Calculated properties

PBEsol predicts that ZrPtSi (Pnma) has a longest Si bond length in the first coordination shell of 2.826 Å.
LDA gives monoclinic GeSi₂N₄ (Pm) (-1.2% biaxial strain in the (100) plane) a longest Si bond length in the first coordination shell of 1.748 Å and an out-of-plane strain normal to (100) of 0.945 %.
PBEsol gives orthorhombic Sn₃Ge₃Si₂ (Pmm2) (+1% uniaxial strain along [010]) a longest Si bond length in the first coordination shell of 2.601 Å and a mean transverse strain ε_trans of -0.234 %.
PBEsol gives monoclinic SiGe₅N₈ (Cc) (-2.4% biaxial strain in the (001) plane) a longest Si bond length in the first coordination shell of 1.743 Å and an out-of-plane strain normal to (001) of 1.644 %.
PBEsol predicts that orthorhombic NbTi₃Si₂Ge₂ (Pmmm) (+1.5% uniaxial strain along [010]) has a longest Si bond length in the first coordination shell of 2.947 Å and a mean transverse strain ε_trans of -0.309 %.
PBEsol predicts that Ge2Si3 (C2/m) (-2.4% biaxial strain in the (001) plane) has a longest Si bond length in the first coordination shell of 2.393 Å and an out-of-plane strain normal to (001) of 1.768 %.
PBEsol gives orthorhombic TiMoSi₄ (Amm2) (-0.8% uniaxial strain along [100]) a longest Si bond length in the first coordination shell of 2.793 Å and a mean transverse strain ε_trans of 0.406 %.
PBEsol gives monoclinic Hf₆CoNi₃Si₆ (Cm) (-0.75% biaxial strain in the (001) plane) a longest Si bond length in the first coordination shell of 2.870 Å and an out-of-plane strain normal to (001) of 0.530 %.
r2SCAN gives MnP-type IrSi a longest Si bond length in the first coordination shell of 2.709 Å.
PBE predicts that orthorhombic BaHfInSi₂ (Cmmm) (at 0.5 GPa) has a longest Si bond length in the first coordination shell of 2.822 Å and a (V − V0)/V0 of -0.896 %.
LDA gives orthorhombic PtNiSi₂ (Pmn2₁) (-1.6% biaxial strain in the (001) plane) a longest Si bond length in the first coordination shell of 2.689 Å and an out-of-plane strain normal to (001) of 1.767 %.
PBEsol predicts that orthorhombic Ti₃ZrSi₄ (Pmmm) (+0.8% biaxial strain in the (010) plane) has a longest Si bond length in the first coordination shell of 2.903 Å and an out-of-plane strain normal to (010) of -1.085 %.
PBEsol gives orthorhombic ZrTiSi₄ (F222) a longest Si bond length in the first coordination shell of 3.290 Å.
PBEsol predicts that monoclinic Ti₃IrSi₄ (Pm) (-3% uniaxial strain along [001]) has a longest Si bond length in the first coordination shell of 2.699 Å and a mean transverse strain ε_trans of 0.984 %.
PBEsol predicts that orthorhombic PtNiGeSi (Pmn2₁) has a longest Si bond length in the first coordination shell of 2.843 Å.
r2SCAN predicts that monoclinic TaW₃GeSi₇ (Cm) (+1.5% uniaxial strain along [010]) has a longest Si bond length in the first coordination shell of 2.699 Å and a mean transverse strain ε_trans of -0.379 %.
PBEsol predicts that orthorhombic GeSiO₄ (Cmmm) (at 1.5 GPa) has a longest Si bond length in the first coordination shell of 1.797 Å and a (V − V0)/V0 of -0.575 %.
r2SCAN gives orthorhombic NbWSi₄ (Amm2) (-1.2% biaxial strain in the (010) plane) a longest Si bond length in the first coordination shell of 3.337 Å and an out-of-plane strain normal to (010) of 0.958 %.
PBE gives monoclinic Pt₃PdGeSi₃ (Pm) (+0.8% biaxial strain in the (001) plane) a longest Si bond length in the first coordination shell of 2.974 Å and an out-of-plane strain normal to (001) of -0.799 %.
PBE gives monoclinic Ge₄Si (C2/m) (-0.8% biaxial strain in the (100) plane) a longest Si bond length in the first coordination shell of 2.437 Å and an out-of-plane strain normal to (100) of 0.369 %.
PBE gives Pd3Ni5Si8 (Pm) (+3% biaxial strain in the (010) plane) a longest Si bond length in the first coordination shell of 2.692 Å and an out-of-plane strain normal to (010) of -4.983 %.
r2SCAN predicts that orthorhombic SiGe (Ama2) has a longest Si bond length in the first coordination shell of 2.420 Å.
PBE gives monoclinic Pt₈GeSi₇ (Pm) (-1.2% biaxial strain in the (001) plane) a longest Si bond length in the first coordination shell of 2.936 Å and an out-of-plane strain normal to (001) of 1.270 %.
PBEsol gives monoclinic Co₂PtNiSi₄ (Pm) (+2% biaxial strain in the (010) plane) a longest Si bond length in the first coordination shell of 2.688 Å and an out-of-plane strain normal to (010) of -3.294 %.
PBE predicts that rhombohedral CoNi₃Si₈ (R3̄m) (+2.25% shear strain between [1-100] and [11-20]) (remark: doubtful: the result may have an error that comes from the set-up or the analysis) has a longest Si bond length in the first coordination shell of 2.700 Å.
PBE predicts that monoclinic IrPtGeSi (Pm) (+3.6% biaxial strain in the (001) plane) has a longest Si bond length in the first coordination shell of 2.999 Å and an out-of-plane strain normal to (001) of -3.432 %.
PBEsol gives orthorhombic HfTi₃Si₄ (Pmmm) (-2.25% uniaxial strain along [001]) a longest Si bond length in the first coordination shell of 2.890 Å and a mean transverse strain ε_trans of 0.915 %.
PBEsol predicts that orthorhombic ZrSiO₄ (Cmmm) has a longest Si bond length in the first coordination shell of 1.884 Å.
PBEsol gives Zr4SiC (Imma) (+0.8% biaxial strain in the (001) plane) a longest Si bond length in the first coordination shell of 2.573 Å and an out-of-plane strain normal to (001) of -0.966 %.
PBEsol gives Cs2SiP2 (Ibam) (-1.5% uniaxial strain along [010]) a longest Si bond length in the first coordination shell of 2.279 Å and a mean transverse strain ε_trans of 0.331 %.
PBEsol predicts that LuScSi2O7 (C2) (-0.8% biaxial strain in the (010) plane) has a longest Si bond length in the first coordination shell of 1.641 Å and an out-of-plane strain normal to (010) of 0.883 %.
PBEsol predicts that orthorhombic ZrPtSi₂ (Pmc2₁) (-1% uniaxial strain along [010]) has a longest Si bond length in the first coordination shell of 3.067 Å and a mean transverse strain ε_trans of 0.481 %.